| formula | symmetry | theory | density of states within about 0.2 eV of the Fermi level [states/eV per atom] |
|---|---|---|---|
| La3AlC | Pm-3m | PBEsol+SOC | 0.784 |